Simulation summary

- WMoO6 (Cmm2): DFT-PBEsol lowest Γ-point phonon frequency excluding acoustic modes (imaginary reported as negative) 73.13 cm-1
- SrCr2O5 (C2/m): PBE+U heat of formation -2.36 eV per atom
- Sc2YN3 (P-3m1), +2% uniaxial deformation along [0001], cell otherwise fixed: DFT-PBEsol (remark: doubtful: the k-mesh, or the interpolation on it, may be too coarse; without LO-TO splitting) highest phonon wavenumber at q = 0 (without LO–TO splitting) 596 cm-1
- BC2N (Pmm2), -1.5% biaxial strain in the (100) plane: HSE06@PBE calculated band gap 2.89 eV [experiment: unstrained BC2N (phase not stated): band gap = 2.0 eV]
- Ni3Pt3Fe2 (P4mm), uniaxially strained by -1% along [001]: DFT-PBEsol net magnetic moment μ 1.16 Bohr magnetons per atom
- ScPb2PS6 (Fm-3m): DFT-PBEsol D(E) averaged from about 0.2 eV below to about 0.2 eV above E_F 0.456 states/eV per atom
- NbScSr2O6 (P4/mmm): DFT-PBEsol heat of formation -3.16 eV per atom
- NbAsO5 (Cc): SevenNet-l3i5 (machine-learned potential) heat of formation -1.73 eV per atom
- Al6AgCo (P-6m2): DFT-PBEsol D(E) averaged from about 0.2 eV below to about 0.2 eV above E_F 0.498 states/eV per atom
- L12 Pd3Fe (Pm-3m): PW91 atomic volume 14.7 Å³ per atom
- α-Si3N4 (P31c), -1% isotropic strain within the (0001) plane: DFT-PBE strain component in the direction normal to (0001) 0.564 %
- InAlPBi (Pmm2): DFT-PBE bulk elastic modulus 49 GPa